| crystal | symmetry | system | functional | remark | result |
|---|---|---|---|---|---|
| RbGeSbBr6 | P312 | (11-20) surface, 10.8 Å film | DFT-r2SCAN | doubtful: it includes the strain energy of another functional's geometry | γ_surf 0.11 J/m² |
| Y4Pt4GaSn | P4/m | - | TM | - | DOS within ~0.4 eV of EF 0.590 states/eV per atom |